Relaxed structures from a DFT study of the reaction Y-O + HCl → Y-Cl + H-O of one molecule with one Y-O bond in amorphous Y2O3

They can include metastable forms, forms that only their symmetry keeps from distorting, and reference structures, such as a clean host or a free molecule. Many lattices were held, and may come from another functional. Learned potentials proposed many of the starting structures, and made any amorphous part.

A cell of the film after the reaction (1 Cl, 1 H, 63 O and 42 Y atoms), relaxed in r2SCAN+rVV10:
107
Lattice="11.4549 0.092 0.0889 0.0923 11.5717 -0.1249 0.0897 -0.1228 11.455" pbc="T T T"
O 4.631 1.483 0.152
O 7.155 5.836 0.237
O 1.119 0.868 0.29
Y 2.9 5.779 0.394
Y 11.214 8.134 0.362
O 7.458 3.039 0.638
O 9.694 6.485 0.658
O 9.879 0.624 0.842
O 10.287 3.641 1.07
O 3.96 10.184 1.053
O 7.272 8.49 1.319
O 7.239 0.42 1.418
Y 5.388 3.525 1.539
O 1.171 6.84 1.486
O 4.044 7.413 1.495
Y 8.764 10.343 1.542
Y 5.156 0.229 2.014
H 6.713 8.54 2.133
Y 8.812 2.165 2.156
O 3.609 4.737 2.206
Y 2.464 8.846 2.239
Y 0.3 0.236 2.296
Y 11.097 5.375 2.284
Y 7.798 6.476 2.274
O 10.759 9.547 2.292
O 4.326 2.099 3.007
O 0.852 2.25 3.132
O 6.412 4.893 3.069
O 1.831 10.633 3.263
Y 4.558 6.403 3.406
O 9.741 6.712 3.423
O 9.9 0.761 3.648
Y 2.541 3.572 3.725
O 6.387 7.592 3.682
O 7.207 1.879 3.782
O 8.084 9.96 3.754
O 5.057 10.885 3.821
O 9.477 3.822 3.872
O 0.756 5.174 4.129
O 3.093 8.092 4.179
Y 9.97 8.833 4.34
Y 7.328 3.806 4.735
Y 6.155 9.395 4.819
Y 10.954 2.342 4.892
O 3.525 5.311 4.947
Y 8.178 0.318 4.98
Y 4.658 1.252 5.035
Y 10.232 5.566 5.366
Y 1.957 10.199 5.398
Y 1.869 6.723 5.529
O 0.373 8.588 5.464
O 2.948 2.666 5.653
O 0.454 0.477 5.97
O 5.739 2.973 5.967
O 9.2 7.477 5.958
O 6.456 11.552 6.184
O 3.256 0.148 6.371
O 8.398 4.826 6.422
O 9.25 10.331 6.363
O 8.873 1.814 6.595
O 11.284 3.494 6.693
Y 4.037 4.289 6.87
O 11.508 6.287 7.024
O 6.092 8.801 7.023
O 3.002 9.068 7.168
Y 1.801 1.707 7.342
Y 7.615 6.798 7.327
O 5.656 5.77 7.483
O 2.778 6.194 7.475
Y 10.372 0.262 7.582
Y 10.616 8.263 7.568
Y 6.734 2.022 7.664
Y 4.428 10.885 7.873
Y 9.533 3.694 7.984
Y 7.658 10.265 7.96
Y 4.474 7.506 8.068
O 2.445 3.544 8.316
O 0.165 9.986 8.345
O 8.641 8.382 8.537
O 5.199 3.287 8.627
Y 1.055 5.266 8.692
O 6.105 0.407 8.913
O 3.025 0.774 9.104
O 11.45 1.394 9.149
O 8.386 5.681 9.151
Y 1.891 8.726 9.169
O 8.911 0.027 9.326
O 7.893 2.953 9.374
O 0.291 7.274 9.531
O 10.765 4.208 9.694
Y 6.226 4.989 9.669
O 6.108 7.287 9.68
O 3.93 9.663 9.65
Y 3.676 2.764 10.03
O 3.295 7.1 10.135
Y 10.956 11.078 10.417
Y 8.219 7.57 10.557
Cl 6.838 10.003 10.585
Y 7.33 1.096 10.718
Y 0.292 2.575 10.907
O 1.883 3.999 10.94
Y 3.082 11.297 10.963
O 4.728 4.37 11.144
Y 8.96 4.442 11.078
O 1.314 9.615 11.132
Y 4.875 8.339 11.217
O 9.683 9.288 11.151

A cell of the film with the gas or its products, at a minimum along the reaction's path (1 Cl, 1 H, 63 O and 42 Y atoms), relaxed in r2SCAN+rVV10:
107
Lattice="11.4473 -0.6291 -0.2426 -0.6372 11.466 -0.0217 -0.2428 -0.0227 11.6724" pbc="T T T"
O 9.343 6.113 -0.133
O 0.944 2.039 0.031
O 9.347 3.243 0.006
Y 2.226 6.32 0.062
O 6.963 1.169 0.223
Y 4.806 4.068 0.447
O 9.633 -0.095 0.482
O 2.616 4.179 0.723
O 5.365 9.888 0.672
O 7.921 8.912 0.887
O 3.908 7.411 0.96
Y 0.275 4.078 1.097
Y 8.218 4.878 1.161
Y 6.121 7.762 1.29
Y 0.828 10.219 1.257
O 10.541 8.451 1.419
Y 8.816 1.679 1.514
Y 2.666 2.017 1.635
Y 5.439 0.314 1.693
O 0.823 6.125 1.67
O 6.153 5.412 1.76
O 4.766 2.632 2.223
Y 9.171 9.991 2.33
O 10.394 2.914 2.48
O 0.571 0.055 2.717
O 1.662 8.805 2.786
O 3.382 0.2 2.903
O 1.548 3.142 3.015
O 7.739 3.122 3.044
O 9.094 5.915 2.993
Y -0.25 7.44 2.97
Y 3.484 7.539 3.213
O 9.322 0.526 3.376
O 5.645 8.009 3.39
Y 5.725 4.157 3.625
O 6.211 0.055 3.669
Y -0.007 1.895 3.927
O 3.835 5.539 4.127
O 8.154 9.212 4.129
Y 9.751 4.085 4.229
Y 1.063 10.348 4.351
Y 7.705 1.403 4.705
O 0.316 6.054 4.662
Y 8.052 7.074 4.735
O -0.514 8.929 4.717
Y 4.333 0.84 4.871
Y 1.944 4.449 4.855
Y 6.018 9.612 4.88
O 6.578 5.485 5.128
O 3.777 8.432 5.275
O 5.75 2.568 5.379
O 0.367 0.395 5.467
O 0.025 3.428 5.523
O 2.857 2.376 5.662
O 8.803 2.809 5.893
O 9.206 5.481 5.867
Y 9.51 10.036 5.853
O 2.241 11.027 6.003
O 8.261 -0.309 6.131
Y 4.806 6.521 6.107
Y -0.373 7.283 6.395
O 6.544 8.029 6.391
O 4.879 10.97 6.381
O 9.334 8.025 6.538
O 2.946 5.124 6.775
Y 7.588 4.415 6.933
Y 4.278 3.249 7.102
Y 3.356 9.475 7.127
Y 1.565 0.957 7.271
Y 10.64 3.029 7.291
O 1.372 8.252 7.399
O 5.524 4.921 7.549
Y 7.091 0.018 7.926
O 0.04 5.649 7.96
O -0.723 11.047 8.12
Y 7.983 7.935 8.16
O 4.118 7.579 8.285
Y 2.175 6.369 8.446
O 6.048 1.948 8.499
O 3.069 2.179 8.545
O 8.947 3.54 8.604
O 7.724 5.908 8.674
O 2.146 10.886 8.728
O 0.292 2.259 8.789
Y 0.288 9.299 9.081
O 10.085 7.36 9.195
O 5.075 10.511 9.416
O 8.512 0.668 9.504
Y 5.633 5.817 9.519
O 8.192 9.5 9.645
Y 4.484 0.988 9.676
Y 9.924 5.235 9.665
H 1.877 11.011 9.656
Y 10.634 0.085 9.978
Y 7.644 2.59 10.097
O 3.431 5.191 10.096
Y 1.87 3.221 10.213
O 1.9 7.951 10.213
Y 4.065 8.719 10.487
O 0.422 4.974 10.649
O 5.887 7.622 10.67
O 6.39 4.256 10.912
O -0.386 10.31 10.952
Y 6.891 10.525 11.11
Y 9.273 8.204 11.174
O 3.721 2.178 11.264
Cl 2.643 10.877 11.543

A cell of the film after the reaction (1 Cl, 1 H, 63 O and 42 Y atoms), relaxed in r2SCAN+rVV10:
107
Lattice="11.4473 -0.6291 -0.2426 -0.6372 11.466 -0.0217 -0.2428 -0.0227 11.6724" pbc="T T T"
O 9.293 6.123 -0.154
O 0.944 2.034 0.026
O 9.345 3.246 0.011
Y 2.216 6.321 0.059
O 6.961 1.168 0.226
O 9.632 -0.092 0.486
Y 4.797 4.077 0.452
O 2.606 4.183 0.724
O 5.359 9.885 0.672
O 7.917 8.922 0.889
O 3.907 7.397 0.963
Y 0.266 4.07 1.088
Y 8.213 4.879 1.162
Y 6.124 7.759 1.287
Y 0.825 10.211 1.253
O 10.535 8.448 1.417
Y 8.812 1.679 1.52
Y 2.664 2.014 1.635
O 0.769 6.131 1.627
Y 5.436 0.313 1.695
O 6.152 5.41 1.765
O 4.761 2.635 2.229
Y 9.172 9.993 2.331
O 10.395 2.908 2.481
O 0.575 0.053 2.714
O 1.664 8.796 2.781
O 3.384 0.199 2.908
O 1.549 3.143 3.016
O 9.094 5.914 2.992
Y -0.251 7.44 2.97
O 7.739 3.119 3.052
Y 3.497 7.544 3.217
O 9.324 0.525 3.382
O 5.655 8.011 3.389
Y 5.727 4.155 3.628
O 6.215 0.056 3.669
Y -0.004 1.893 3.928
O 3.836 5.543 4.128
O 8.16 9.211 4.131
Y 9.754 4.082 4.228
Y 1.072 10.347 4.349
Y 7.708 1.401 4.713
O 0.323 6.05 4.654
Y 8.054 7.073 4.735
O -0.508 8.93 4.716
Y 4.338 0.84 4.873
Y 1.948 4.445 4.857
Y 6.024 9.613 4.882
O 6.579 5.486 5.13
O 3.788 8.438 5.277
O 5.754 2.569 5.384
O 0.375 0.391 5.465
O 0.028 3.425 5.525
O 2.861 2.376 5.663
O 8.808 2.809 5.896
O 9.21 5.48 5.862
Y 9.517 10.034 5.852
O 2.248 11.027 6.002
O 8.267 -0.313 6.136
Y 4.809 6.521 6.112
Y -0.367 7.282 6.389
O 6.55 8.029 6.391
O 4.886 10.973 6.383
O 9.342 8.023 6.539
O 2.95 5.123 6.776
Y 7.591 4.415 6.932
Y 4.281 3.247 7.104
Y 3.362 9.479 7.131
Y 1.568 0.957 7.271
Y 10.643 3.032 7.293
O 1.376 8.254 7.397
O 5.527 4.918 7.551
Y 7.098 0.01 7.934
O 0.043 5.653 7.953
O -0.722 11.047 8.119
Y 7.987 7.936 8.156
O 4.122 7.577 8.284
Y 2.177 6.369 8.445
O 6.052 1.942 8.504
O 3.071 2.179 8.547
O 8.947 3.542 8.606
O 7.723 5.909 8.668
O 2.146 10.888 8.728
O 0.295 2.258 8.786
Y 0.288 9.298 9.078
O 10.084 7.362 9.199
O 5.071 10.509 9.418
O 8.515 0.673 9.509
Y 5.635 5.816 9.52
O 8.182 9.506 9.64
Y 4.485 0.99 9.681
Y 9.916 5.239 9.668
H 1.875 11.014 9.656
Y 10.635 0.087 9.976
Y 7.642 2.592 10.098
O 3.427 5.193 10.096
Y 1.869 3.222 10.212
O 1.9 7.953 10.213
Y 4.065 8.718 10.488
O 0.417 4.967 10.636
O 5.886 7.62 10.672
O 6.38 4.251 10.914
O -0.389 10.309 10.95
Y 6.888 10.53 11.116
Y 9.264 8.21 11.171
O 3.721 2.182 11.27
Cl 2.639 10.879 11.544

A cell of the film after the gas was taken out (63 O and 42 Y atoms), relaxed in r2SCAN+rVV10:
105
Lattice="11.4473 -0.6291 -0.2426 -0.6372 11.466 -0.0217 -0.2428 -0.0227 11.6724" pbc="T T T"
O 9.25 6.178 -0.116
O 9.369 3.281 -0.03
O 4.627 10.49 -0.009
O 0.883 2.061 0.064
Y 2.325 6.236 0.092
O 7.018 1.252 0.199
O 9.627 -0.099 0.403
Y 4.832 3.848 0.407
O 2.656 4.079 0.706
O 3.933 7.495 0.938
O 7.773 9.01 0.865
Y 0.241 4.114 1.073
Y 8.232 4.838 1.182
Y 6.131 7.551 1.195
Y 1.031 10.262 1.253
Y 8.846 1.671 1.448
O 10.634 8.551 1.438
Y 5.34 0.528 1.583
O 0.827 6.147 1.634
Y 2.526 2.006 1.722
O 6.1 5.335 1.727
O 4.686 2.635 2.347
Y 9.164 10.024 2.27
O 10.361 2.967 2.463
O 3.353 0.119 2.739
O 0.655 0.156 2.658
O 1.685 8.809 2.819
O 7.704 3.131 3.002
O 9.096 5.943 2.982
Y -0.224 7.469 2.975
O 1.508 3.222 3.087
Y 3.523 7.583 3.225
O 5.648 8.146 3.206
O 9.325 0.538 3.31
O 6.197 0.092 3.564
Y 5.687 4.173 3.66
Y -0.048 1.934 3.933
O 8.198 9.223 4.099
Y 9.769 4.13 4.243
O 3.829 5.572 4.164
Y 1.041 10.375 4.352
Y 7.692 1.431 4.619
O 0.316 6.083 4.683
O -0.504 8.951 4.746
Y 4.344 0.86 4.826
Y 8.063 7.106 4.762
Y 6.028 9.64 4.807
Y 1.949 4.463 4.933
O 6.567 5.518 5.128
O 3.861 8.416 5.253
O 0.351 0.419 5.437
O 5.75 2.546 5.417
O 0.012 3.436 5.554
O 2.886 2.352 5.739
Y 9.515 10.038 5.836
O 8.769 2.833 5.875
O 9.21 5.516 5.858
O 8.282 -0.281 6.048
O 2.223 11.017 6.024
Y 4.785 6.501 6.166
O 4.868 11.028 6.245
Y -0.377 7.334 6.443
O 6.542 8.054 6.355
O 9.299 8.048 6.562
Y 7.591 4.474 6.927
O 2.947 5.043 6.854
Y 3.416 9.496 7.128
Y 1.555 0.989 7.249
Y 10.589 3.038 7.31
Y 4.298 3.139 7.275
O 1.415 8.203 7.414
O 5.536 4.864 7.592
Y 7.045 0.198 7.784
O -0.007 5.651 7.96
O -0.594 11.029 8.119
Y 7.954 8.041 8.189
O 4.109 7.484 8.262
Y 2.124 6.305 8.471
O 5.905 1.913 8.626
O 8.897 3.601 8.603
O 3.044 1.962 8.683
O 7.714 6.01 8.662
O 0.256 2.267 8.784
O 2.559 10.37 9.099
O 5.346 10.391 9.129
Y 0.504 9.361 9.162
O 10.169 7.412 9.254
O 8.49 0.687 9.434
Y 5.621 5.858 9.525
Y 9.915 5.294 9.682
O 8.364 9.566 9.713
Y 4.427 0.586 9.836
Y 10.607 0.037 9.969
Y 7.599 2.599 10.078
O 3.487 5.039 10.12
Y 1.823 3.124 10.226
O 1.876 7.794 10.259
Y 3.924 8.769 10.318
O 0.453 4.952 10.626
O 5.843 7.745 10.629
O 6.394 4.285 10.918
O -0.233 10.367 11.015
Y 6.841 10.534 10.962
Y 9.356 8.261 11.197
O 3.715 1.748 11.551

A cell of the film after the reaction (1 Cl, 1 H, 63 O and 42 Y atoms), relaxed in r2SCAN+rVV10:
107
Lattice="11.4549 0.092 0.0889 0.0923 11.5717 -0.1249 0.0897 -0.1228 11.455" pbc="T T T"
O 5.282 1.956 0.181
Y 3.009 6.093 0.243
Y 5.264 9.068 0.157
O 0.365 0.686 0.336
O 7.155 5.559 0.296
Y 11.109 8.208 0.45
O 6.497 10.965 0.619
O 9.045 0.497 0.72
O 7.79 2.959 0.689
O 9.705 6.455 0.672
O 10.535 3.663 1.038
Cl 2.569 2.127 1.075
O 7.248 8.328 1.061
O 3.677 10.454 1.228
Y 5.881 3.833 1.27
O 1.26 7.026 1.515
O 4.205 7.589 1.49
Y 8.408 10.172 1.536
H 3.345 3.991 1.551
Y 4.94 0.545 2.014
O 3.564 4.76 2.116
Y 9.15 2.233 2.168
Y 11.223 5.461 2.247
Y 7.822 6.637 2.302
O 10.591 9.586 2.277
Y 2.565 8.833 2.394
Y 0.226 0.021 2.495
O 6.521 4.925 3.085
O 4.358 2.265 3.281
O 0.818 2.06 3.352
Y 4.678 6.36 3.428
O 9.817 6.74 3.409
O 7.328 1.818 3.478
O 1.744 10.496 3.487
O 9.868 0.632 3.687
Y 2.522 3.484 3.843
O 7.951 9.856 3.758
O 5.154 11.043 3.773
O 9.559 3.788 3.879
O 6.462 7.42 3.989
O 0.846 5.217 4.09
O 3.416 8.107 4.289
Y 9.932 8.867 4.393
Y 7.387 3.69 4.686
Y 5.886 9.3 4.795
Y 8.02 0.235 4.889
O 3.613 5.233 4.892
Y 10.851 2.236 4.998
Y 4.607 1.226 5.189
Y 10.318 5.548 5.352
Y 1.95 6.703 5.534
O 0.405 8.551 5.489
Y 1.854 10.239 5.641
O 2.931 2.688 5.784
O 5.866 2.873 6.018
O 9.28 7.43 5.955
O 0.425 0.454 6.072
O 6.421 11.522 6.245
O 9.185 10.31 6.281
O 8.44 4.8 6.36
O 8.834 1.79 6.502
O 3.196 0.188 6.576
O 11.322 3.464 6.676
Y 4.1 4.273 6.907
O 0.154 6.178 6.949
O 6.049 8.687 6.978
Y 7.598 6.776 7.173
Y 1.689 1.813 7.433
O 2.908 6.136 7.356
O 2.98 9.112 7.358
Y 10.267 0.221 7.582
Y 10.601 8.195 7.611
O 5.678 5.771 7.678
Y 6.792 1.853 7.755
Y 7.551 10.164 7.863
Y 9.594 3.703 7.993
Y 4.272 10.943 8.163
Y 4.458 7.53 8.257
O 2.492 3.571 8.429
O 11.513 10.11 8.438
O 8.559 8.339 8.48
O 5.244 3.157 8.631
Y 1.237 5.436 8.837
O 6.083 0.141 9.068
O 11.296 1.497 9.093
O 8.384 5.674 9.113
O 8.751 -0.026 9.222
Y 1.759 8.785 9.238
O 2.857 0.845 9.381
O 7.918 2.963 9.361
Y 6.349 4.856 9.579
O 11.555 7.459 9.627
O 10.85 4.259 9.674
O 2.873 6.971 9.829
O 6.043 7.626 9.92
O 3.821 9.703 9.931
Y 3.76 2.832 10.136
Y 8.207 7.489 10.518
Y 10.604 11.082 10.462
Y 0.471 2.644 10.803
Y 7.32 0.975 10.875
O 1.882 4.327 10.937
Y 9.11 4.421 11.09
O 4.739 4.581 11.055
O 9.509 9.25 11.128
Y 2.593 11.222 11.1
O 1.122 9.618 11.173
